Calculated properties

* Ag2Zr2GeSiAs2 (P-4m2): DFT (r2SCAN) plasma frequency 3.65 eV, rms Fermi velocity 7.24 ×10⁵ m/s, resistivity times mean free path 28.5 ×10⁻¹⁶ Ω m², lowest plasma frequency 1.67 eV, highest plasma frequency 4.31 eV, resistivity times mean free path along best axis 21.2 ×10⁻¹⁶ Ω m²
* PtNb6C4 (Cmcm): DFT (r2SCAN) plasma frequency 3.24 eV, rms Fermi velocity 3.56 ×10⁵ m/s, resistivity times mean free path 17.9 ×10⁻¹⁶ Ω m², lowest plasma frequency 2.30 eV, highest plasma frequency 4.37 eV, resistivity times mean free path along best axis 10.1 ×10⁻¹⁶ Ω m²